First-principles data

DD-PBE0 on HSE06 geometries predicts that the P_{N}–B_{Ga} pair in wurtzite gallium nitride (charge +1, spin 1/2, about Cs symmetry, nucleus: Ga with 3 N at 1.92 to 1.93 Å and 1 P at 2.26 Å, 2.26 Å from the atom with the most spin) (remark: this charge is never the stable one) has a ⁶⁹Ga quadrupole coupling constant of 12.6 MHz and a net spin within the atom's Voronoi cell of 0.008 electrons.